DFT results

1. RhPbBi (space group Ima2), (010) surface, 10.1 Å film: PET-OMAD-S (machine-learned potential) surface formation energy 0.5 J/m^2
2. Ge2Sn (space group P3m1), neutral Ge vacancy (site 7 of 8), 36-atom cell, Sn-rich: MACE-MPA-0 (machine-learned potential) energy of formation 2.3 eV
3. TiRu2Cu (space group P4/mmm), (110) surface, 8.7 Å film: DFT (PBEsol) WF 4.6 eV
4. InSSbTe2 (space group R3m), tellurium-site phosphorus (P_{Te}) (next to 3 Sb), 1 in 14: DFT-LDA computed HOMO-LUMO gap 0.000 eV
5. CSi2O6 (space group C2), neutral O vacancy (site 3 of 3), 36-atom cell, from the pure elements: DFT-LDA (remark: doubtful: it includes the strain energy of another functional's geometry) energy of formation 5.1 eV
6. Al2As5Ga2In(010) surface (space group Cm), 6.2 Å film: PET-MAD-S 1.6+D3(BJ) (machine-learned potential) surface formation energy 0.9 J/m^2
7. wurtzite CdS (space group P63mc), neutral Cd interstitial, 36-atom cell: r2SCAN meta-GGA maximum atomic displacement in the host lattice 0.154 angstrom
8. SSeSn(110) surface (space group Imma), 10.6 Å film: r2SCAN meta-GGA electron affinity (EA) 5.2 eV